Calculated properties

AgZnBi in C2/m, #12, Sb dopant on a Zn site (SbZn), substituted fraction x = 1/8 | DFT (PBEsol) | energy of substitution 0.64 eV
Sc4Ir2Au in R-3m, #166 | HSE06 hybrid DFT | DOS within ~0.4 eV of E_F 0.440 states/eV per atom
CrCdO6I in P312, #149, (11-20) face, film thickness 5.1 Å | r2SCAN+rVV10 (remark: not the ground state) | CBM depth below vacuum 5.25 eV
TiRuNiAl in F-43m, #216, neutral Al antisite on the Ti site (AlTi), supercell size: 32 atoms | LAK | DOS within ~0.4 eV of E_F 0.618 states/eV per atom
CuIrS2 in C2/m, #12 | PET-OMAD-S (machine-learned potential) (remark: without LO-TO splitting) | top zone-centre optical mode 429 1/cm
CaCoNi2Ga4 in R-3m, #166, (11-20) face, film thickness 6.0 Å | HSE12s | theoretical band gap E_g 0.00 eV
SrMg6Al2 in P4/mmm, #123, neutral Al monovacancy (VAl), supercell size: 72 atoms | DFT (PBEsol) | DOS within ~0.4 eV of E_F 0.461 states/eV per atom
Y2CoAg in P4/mmm, #123, Al dopant on a Co site (AlCo), substituted fraction x = 1/8 | HSE06 hybrid DFT | DOS within ~0.4 eV of E_F 0.531 states/eV per atom | DOS spin polarization near E_F 4.03 % | highest spin magnetic moment among all atomic sites 1.857 μ_B
Zr3Ti4N7 in R-3m, C substituting for N (site 4 of 4), 14.3% C | SCAN+rVV10 | DOS within ~0.4 eV of E_F 0.355 states/eV per atom
Zr5Ge3 in P63/mcm, Cr substituting for Ge, 16.7% Cr | LAK | DOS within ~0.4 eV of E_F 0.653 states/eV per atom
Bi5Se8 in F-43m, (001) surface, 17.9 Å film | HSE06 hybrid DFT | DOS within ~0.2 eV of E_F 0.319 states/eV per atom
BaPdP in P-6m2, #187 | r2SCAN meta-GGA | DOS within ~0.2 eV of E_F 0.482 states/eV per atom | average Fermi velocity 5.408 10⁵ m/s
YNi6Ge6 in P-31m, neutral Ni vacancy, 39-atom cell | r2SCAN meta-GGA | DOS within ~0.4 eV of E_F 0.505 states/eV per atom
Nb5Cr in Cmmm | MACE-MPA-0 (machine-learned potential) | polycrystalline shear modulus in the Voigt-Reuss-Hill approximation 29.21 GPa | Young's modulus E in the Hill approximation 83.27 GPa | Voigt-Reuss-Hill Poisson ratio ν_VRH 0.425
La13Zn2 in P-1, Au substituting for Zn, 1 in 4 | r2SCAN+SOC | DOS within ~0.4 eV of E_F 1.315 states/eV per atom
KH3Cu2S2O10 in C2/m, neutral O vacancy (site 3 of 4), 36-atom cell | r2SCAN meta-GGA | mean outward relaxation of the nearest neighbours around the defect -0.149 Å | maximum change in position of a host atom 0.227 Å
Ag2ZnSnS4 in I-42m, Mg substituting for Sn, 1 in 4 | DD-PBE0 | theoretical electronic gap between occupied and empty levels 0.000 eV | highest spin magnetic moment among all atomic sites 0.156 μ_B
ScTi3 in Pmmn, #59, (001) face, film thickness 5.2 Å | r2SCAN meta-GGA | surface energy per unit area 1.69 J m-2
Hf2ZrS4Se2 in Cm, #8, 2D form, thickness of 2 layers | r2SCAN+rVV10 | theoretical band gap E_g 1.11 eV
Pd8Te in I4/mmm, #139, (110) face, film thickness 11.7 Å | HISS | DOS within ~0.2 eV of E_F 0.605 states/eV per atom
Au3InGaSb, thin (100)-oriented layer, thickness t ≈ 8 Å (ordered-cell indices), Al substitution at the outermost In sites | DFT (PBEsol) | average nearest-neighbour interatomic distance 2.599 Å | distance between the outermost atomic planes 4.991 Å | nearest-neighbour separation between a substitutional atom and the host film 2.466 Å
CrAlSe3 in Cmc21, #36 | rVV10 | E_form -0.66 eV atom⁻¹
Mg6VFeO8 in P4/mmm, #123, neutral vanadium antisite on the Mg site (site 3 of 3), supercell size: 32 atoms | r2SCAN meta-GGA | mean outward relaxation of the nearest neighbours around the defect 0.035 Å | maximum change in position of a host atom 0.057 Å
Y8NSe3S3 in R-3m, #166, neutral S monovacancy (VS), 30-atom supercell, referenced to the pure elements | r2SCAN meta-GGA | formation enthalpy 4.85 eV
AgH4WNS4 in I-4, #82, Se dopant on a N site (SeN), substituted fraction x = 1/4 | r2SCAN+rVV10 | net spin magnetic moment per cell 1 μ_B | highest spin magnetic moment among all atomic sites 0.521 μ_B
Tl4Cr2F2ICl5 in C2/m, #12 | r2SCAN meta-GGA | E_form -1.48 eV atom⁻¹
TaNb2Mo8 in C2/m, #12 | MACE-MPA-0 (machine-learned potential) | volume per atom 16.3 Å³/atom
MgSn2O3 in Pmmn, #59, 2D form, thickness of 2 layers | PBEsol+D3(BJ) | theoretical E_g^dir 1.841 eV
Ga3NP2 in I-4m2, #119, (100) face, film thickness 7.3 Å | SCAN (remark: doubtful: it includes the strain energy of another functional's geometry) | surface energy per unit area 0.88 J m-2
1T-TiTe2 in P-3m1, Sn substituting for Te, 1 in 18 | DFT-LDA (remark: doubtful: it includes the strain energy of another functional's geometry) | energy of substitution 1.39 eV
Co3Pd in Pm-3m, (111) surface, 4.1 Å film | PBEsol+SOC | DOS within ~0.2 eV of E_F 1.229 states/eV per atom | highest spin magnetic moment among all atomic sites 1.848 μ_B | largest magnitude of the atomic orbital moment μ_L 0.091 μ_B
CaSn2Bi2 in R-3m, (10-11) surface, 11.6 Å film | SOGGA | vacuum work function 4.17 eV